Computed values

Compound, Symmetry, Method, Shear modulus of elasticity [GPa], Modulus of elasticity in tension [GPa]
alpha-NbO(PO4), -, DFT (r2SCAN), 59, 134
Mn6AlGe, No. 12, DFT (r2SCAN), 58, 139
SrLaGaO4, No. 19, DFT (r2SCAN), 41, 109
CrMnB3, No. 63, DFT (r2SCAN), 178, 407